{"formula": "fluorosilicate glass (SiOF) with 7 atomic percent fluorine (model composition Si36F8O68)", "case": "one H2 molecule, at one supercell's bottleneck, ringed by 8 Si and 8 O atoms and centred 2.4 Å from the nearest atom of the empty host, with a closest H–O contact of 2.51 Å", "xc": "transition-state theory on r²SCAN+rVV10", "remark": "not checked against measurements; the glass is a bond-switching model; uncertain by an order of magnitude or more; a real film may be far more permeable", "log₁₀ gas permeability in mol·m/(m²·s·Pa), that cell, dilute limit, 25 °C": -15.3, "log₁₀ gas permeability in mol·m/(m²·s·Pa), that cell, dilute limit, 200 °C": -14.1, "log₁₀ gas permeability in mol·m/(m²·s·Pa), that cell, dilute limit, 400 °C": -13.5, "log₁₀ gas permeability in mol·m/(m²·s·Pa), that cell, dilute limit, 900 °C": -12.7}
{"formula": "MgF2(110) slab", "case": "top Mg atom (originally bonded to 5 F) carrying 1 OCH3 (the surface has 1 F fewer), A = 1.58 nm² per surface cell", "xc": "r²SCAN+rVV10", "q_Bader(Mg) [e]": 1.79, "sum of the Bader charges of the ligands [e]": -0.86, "Δz of the Mg atom (positive outward) [Å]": 0.00, "shortest bond distance from the Mg atom to the surface [Å]": 1.91, "number of remaining Mg–surface bonds": 4}